1. Eu$_{5}$Cd$_{2}$Sb$_{5}$O (space group Cmcm, No. 63): r2SCAN+rVV10 formation energy -1.32 eV/atom